Simulation summary

Within DFT-HSE06, AgAlGe<sub>2</sub>O<sub>6</sub> in C2/c is found to have a calculated smallest direct gap of 3.48 eV and a calculated E<sub>g</sub>^SOC of 3.21 eV.
Within DFT-HSE06, YSiTe<sub>3</sub> in P-31m is found to have a calculated smallest direct gap of 1.71 eV, a calculated E<sub>g</sub>^SOC of 1.21 eV and a calculated min. direct gap (incl. SOC) of 1.53 eV.
Lu2Br3 in C2/m was studied in r2SCAN+rVV10, where its calculated smallest direct gap equals 1.14 eV.
KNa2LaBr6 in R3 was studied in r2SCAN+rVV10, where its calculated smallest direct gap equals 4.46 eV.